Simulation summary

Si(OEt)4 adsorbed on a free monolayer of WS2, coverage 0.72 per nm², intact; r2SCAN+rVV10; closest nonbonded contact between adsorbate H and surface S 2.86 Å